## orthorhombic ordered TiI0.5Br0.5Cl [Pmn21]
r2SCAN+U+rVV10 results
net magnetic moment: 0.00 μB per atom

## YAlTeO6 [P-31c], Al vacancy
r2SCAN with HSE06 band edges results
transition level above valence band (-2/-3): 2.60 eV
transition level below conduction band (-2/-3): 3.04 eV